* Si2GeSn [P3m1], (11-20) surface, 6.1 Å film, hydrogen-capped: r2SCAN meta-GGA computed minimum direct band gap 2.653 eV
* monoclinic Pt1 S2 Se2 Sn1 [C2/m], two-dimensional (2D) nanosheet, number of layers: 3: r2SCAN+rVV10+SOC electron affinity (EA) 5.0 eV
* monoclinic Al3 Ga1 P4 [Cm], (0 1 0) slab, 7.7 Å thick layer: DFT (PBE) (remark: doubtful: it includes the strain energy of another functional's geometry) surface energy σ 0.8 J/m²
* L10 NiFe, point defect C_i^0, -4.5% biaxial (001) strain, 32-atom supercell, Fe-rich conditions: DFT (PBEsol) defect formation enthalpy ΔH_f 1.0 eV